BLYP predicts that ScLaPt2Al2 (P-3m1) (at 8 GPa) has a calculated E$_{gap}$ of 0.0 eV.
r2SCAN predicts that Na$_2$BiIO$_6$ (Fm-3m) (remark: doubtful: two programs disagree under PBEsol) has a calculated E$_{gap}$ of 1.7 eV.
HSE06 gives Al$_3$NPAs (Imm2) (-3% biaxial strain in the (001) plane, other dimensions held) a calculated E$_{gap}$ of 0.9 eV.
r2SCAN predicts that EuLaZnIn (Imm2) has a calculated E$_{gap}$ of 0.0 eV.
r²SCAN+D3(BJ) gives ordered Cs$_{0.5}$Rb$_{1.5}$S (P-4m2) a calculated E$_{gap}$ of 2.3 eV.
DD-RSH-CAM gives CaMg$_2$H$_6$ (P4/mmm) a calculated E$_{gap}$ of 4.6 eV.
HISS gives Cd3ZnTe4 (Pm) a calculated E$_{gap}$ of 2.0 eV.
LDA gives Cs$_2$K$_2$ZnAs$_2$ (R-3m) a calculated E$_{gap}$ of 0.8 eV.